Simulation summary

Mo$_2$VNb (#123) by GGA-PBEsol => DOS near E$_F$ (about ±0.2 eV) 0.656 states/eV per atom, average Fermi velocity 6.657 10⁵ m/s, Voigt–Reuss–Hill shear modulus 81.72 GPa, E$_{Hill}$ 219.8 GPa, C$_{11}$ 343.6 GPa, C$_{12}$ 212.3 GPa
PbMnY (#194), on the lattice of ScMnPb by GGA-PBEsol => DOS near E$_F$ (about ±0.2 eV) 0.715 states/eV per atom, spin polarization around the Fermi energy -48.76 %, largest local spin magnetic moment μ$_{spin}$ 3.049 μ_B
HgNiYSi$_2$ (#119) by HSE => DOS near E$_F$ (about ±0.2 eV) 0.190 states/eV per atom
Sr2YScNi4Zn2 (C222), on the lattice of Sr2YScPt4Zn2 by LDA => DOS near E$_F$ (about ±0.2 eV) 0.607 states/eV per atom
Mo$_2$TiNbSi$_4$ (#6) by HISS => DOS near E$_F$ (about ±0.2 eV) 0.333 states/eV per atom
Cd$_2$AgSc (#225) by rSCAN => DOS near E$_F$ (about ±0.2 eV) 0.429 states/eV per atom, average Fermi velocity 6.071 10⁵ m/s
NiV$_2$ (#69), +1% biaxial strain in the (010) plane by r²SCAN-L => DOS near E$_F$ (about ±0.2 eV) 1.051 states/eV per atom, average Fermi velocity 3.194 10⁵ m/s, strain energy 2.026 meV/atom, average in-plane normal stress (+ tensile, − compressive) 2.543 GPa
GaHf$_2$P (#63) by BEEF-vdW => DOS near E$_F$ (about ±0.2 eV) 0.398 states/eV per atom
Al$_3$Cu$_4$W (#123) by HSE (remark: doubtful: it relaxed to a cell whose proportions differ from the given one's by over 8%) => DOS near E$_F$ (about ±0.2 eV) 0.127 states/eV per atom
Al$_2$Ti (#11), on the lattice of NiAl2 by rVV10 => DOS near E$_F$ (about ±0.2 eV) 0.794 states/eV per atom
AgLuMg$_2$ (#216), on the lattice of Mg2LaAg by GGA-PBEsol => DOS near E$_F$ (about ±0.2 eV) 0.689 states/eV per atom, average Fermi velocity 5.284 10⁵ m/s, direction-averaged Drude plasma frequency 4.914 eV, ρ × λ (directional average) 12.90 10⁻¹⁶ Ω m²
Ga$_2$ZnCuBa (#119) by rMS-RPBEl => DOS near E$_F$ (about ±0.2 eV) 0.625 states/eV per atom
Ca$_2$Zn$_2$GeSn (#187), on the lattice of Sr2Zn2GeSn by GGA-PBEsol => DOS near E$_F$ (about ±0.2 eV) 0.328 states/eV per atom
Cu$_3$PtRh$_2$ (#38), +6.75% shear strain between [100] and [010] by r²SCAN+SOC => DOS near E$_F$ (about ±0.2 eV) 1.054 states/eV per atom, strain energy 18.48 meV/atom, shear component of the stress tensor 6.846 GPa
ReWS$_4$ (#187) by rVV10 => DOS near E$_F$ (about ±0.2 eV) 0.651 states/eV per atom
BaPdSiGe2 (I4mm), +2% biaxial strain in the (100) plane by HSE => DOS near E$_F$ (about ±0.2 eV) 0.322 states/eV per atom, strain energy 6.113 meV/atom, average in-plane normal stress (+ tensile, − compressive) 2.328 GPa
Fe2NiPb (F-43m) by r²SCAN+rVV10 => DOS near E$_F$ (about ±0.2 eV) 0.478 states/eV per atom, average Fermi velocity 4.954 10⁵ m/s, spin polarization around the Fermi energy -27.36 %, largest local spin magnetic moment μ$_{spin}$ 3.030 μ_B
Zr2VB4 (Immm) by GGA-PBEsol => DOS near E$_F$ (about ±0.2 eV) 0.420 states/eV per atom, Voigt–Reuss–Hill shear modulus 151.3 GPa, E$_{Hill}$ 364.7 GPa, Poisson's ratio (Voigt–Reuss–Hill average) 0.205, polycrystalline longitudinal sound velocity 8.188 km s⁻¹, polycrystalline transverse sound velocity 4.988 km s⁻¹
Sr2AgGa (Fm-3m) by r²SCAN => DOS near E$_F$ (about ±0.2 eV) 0.774 states/eV per atom, average Fermi velocity 4.708 10⁵ m/s, direction-averaged Drude plasma frequency 4.218 eV, ρ × λ (directional average) 15.36 10⁻¹⁶ Ω m²
TaN (#221) by LDA => DOS near E$_F$ (about ±0.2 eV) 0.716 states/eV per atom
FeRuNbSc (#216) by LDA => DOS near E$_F$ (about ±0.2 eV) 0.290 states/eV per atom, average Fermi velocity 3.109 10⁵ m/s
CoSi (#12) by GGA-PBEsol => DOS near E$_F$ (about ±0.2 eV) 0.398 states/eV per atom, average Fermi velocity 2.287 10⁵ m/s, Voigt–Reuss–Hill shear modulus 112.1 GPa, E$_{Hill}$ 289.6 GPa, total energy with respect to the P213 structure 94.51 meV/atom, Poisson's ratio (Voigt–Reuss–Hill average) 0.292
LuCo3B2 (P6/mmm) by GGA-PBEsol => DOS near E$_F$ (about ±0.2 eV) 0.567 states/eV per atom, direction-averaged Drude plasma frequency 4.437 eV, basal-plane Drude plasma energy ħω_p 2.116 eV, ħω_p,c 7.078 eV, ρ × λ (directional average) 11.22 10⁻¹⁶ Ω m², basal-plane resistivity scaling figure of merit (ρ$_{0λ}$) 38.74 10⁻¹⁶ Ω m²
W5TaAl2 (P-4m2) by optB88-vdW => DOS near E$_F$ (about ±0.2 eV) 0.319 states/eV per atom